Simulation summary

According to r²SCAN, Mn12N5Ti12 (No. 216) has a bulk modulus B0 of 113 GPa.
According to r2SCAN+U+rVV10, Mo2O2BrCl5 (P21) has a bulk modulus B0 of 16 GPa.
According to r²SCAN, CrRuSi2 (No. 4) has a bulk modulus B0 of 204 GPa.
According to GGA-PBEsol, Nb12Mn3Fe (Fm-3) has a bulk modulus B0 of 178 GPa.
At the r²SCAN level, tetragonal perovskite BiCoO3 shows a bulk modulus B0 of 87 GPa.
At the r²SCAN level, BiSbTa6 (No. 200) shows a bulk modulus B0 of 191 GPa.
According to r²SCAN, ClCsO4 (No. 8) has a bulk modulus B0 of 12 GPa. As measured, ClCsO4 (Pnma) has a bulk modulus of 15 GPa.
According to r²SCAN, AuIrO2 (R-3m) has a bulk modulus B0 of 196 GPa.